CaPd₂Ti in P4/mmm, #123; DFT-r2SCAN; ΔEf: -0.60 eV/atom
AlGaLi₄Mg₂ in P4̄m2, #115; DFT-PBE; ΔEf: -0.18 eV/atom